- Ge4SSe3 (space group P-1, No. 2), Ir substituting for Ge, at the 2i position of the ordered alloy, a site surrounded by 1 S and 2 Se atoms at 2.53 Å on average: r²SCAN+rVV10 with HSE06 band edges (remark: a charge may not be stable; such peaks were too low in GaN) luminescence band maximum for radiative capture of an electron by the defect with charge 0 0.44 eV
- MgSe2Zn (space group P-4m2, No. 115), W substituting for Zn, alloy with ordered site occupancies: r²SCAN+rVV10 with HSE06 band edges (remark: such peaks were too low in GaN) luminescence band maximum for radiative capture of an electron by the defect with charge +2 1.09 eV
- rutile F2Mg (space group P42/mnm, No. 136), Bi substituting for Mg: r²SCAN with HSE06 band edges (remark: such peaks were too low in GaN) peak emission energy E_em for hole capture at charge 0 (if radiative) 4.96 eV
- HfO4Zr (space group P21, No. 4), K substituting for Zr, alloy with ordered site occupancies: r²SCAN with HSE06 band edges + a polaron self-interaction correction (remark: such peaks were too low in GaN) luminescence band maximum for radiative capture of an electron by the defect with charge -2 2.70 eV